Calculated properties

PBEsol run on a single Nb adatom on Mo(100) (remark: the same calculation in r2SCAN+rVV10 missed its lab check on metal adatoms) finished: adatom binding energy relative to the free atom (negative = bound) = -7.931 eV
r2SCAN+rVV10 run on Na/1T-SnS2 monolayer (single adatom) (remark: this method missed its lab check on metal adatoms; may depend on the cell and k-mesh) finished: adatom binding energy relative to the free atom (negative = bound) = -2.468 eV
PBEsol run on one adsorbed N atom on an Rh(110) substrate (remark: not checked against measurements) finished: adatom binding energy relative to the free atom (negative = bound) = -5.877 eV
PBEsol run on single Au adatom on 1L-MoSe2 (remark: the same calculation in r2SCAN+rVV10 missed its lab check on metal adatoms) finished: adatom binding energy relative to the free atom (negative = bound) = -1.106 eV
rev-vdW-DF2 run on single hydrogen adatom on a bare ZrN(100) surface (remark: not checked against measurements; the program warned about an electronic state) finished: adatom binding energy relative to the free atom (negative = bound) = -2.566 eV
RPBE run on lone Ti adatom on Ti(0001) strained biaxially by −3% (remark: the same calculation in r2SCAN+rVV10 missed its lab check on metal adatoms; the clean slab's structure differs between functionals) finished: adatom binding energy relative to the free atom (negative = bound) = -4.300 eV
RPBE run on a single Bi adatom on W(100) (remark: the same calculation in r2SCAN+rVV10 missed its lab check on metal adatoms) finished: adatom binding energy relative to the free atom (negative = bound) = -4.160 eV
r2SCAN+rVV10 run on one adsorbed Ge atom on an Pd(111) substrate (remark: not checked against measurements; the slab's magnetism may be an artefact) finished: adatom binding energy relative to the free atom (negative = bound) = -5.512 eV
PBEsol run on one adsorbed B atom on an Re(0001) substrate (remark: not checked against measurements) finished: adatom binding energy relative to the free atom (negative = bound) = -6.629 eV
RPBE run on a single Nb adatom on Os(0001) (remark: the same calculation in r2SCAN+rVV10 missed its lab check on metal adatoms) finished: adatom binding energy relative to the free atom (negative = bound) = -6.574 eV
RPBE run on one adsorbed Sn atom on an Fe(100) substrate (remark: the same calculation in r2SCAN+rVV10 missed its lab check on metal adatoms) finished: adatom binding energy relative to the free atom (negative = bound) = -3.672 eV
RPBE run on a single Nb adatom on Cu(110) (remark: the same calculation in r2SCAN+rVV10 missed its lab check on metal adatoms; the adatom is metastable, as it's lower once it enters or rearranges the surface; functionals disagree on its spin) finished: adatom binding energy relative to the free atom (negative = bound) = -3.786 eV